Within r²SCAN, Hf3TiC4 (space group P4/mmm) is found to have an electron-phonon resistivity at 300 K of 19 micro-ohm cm.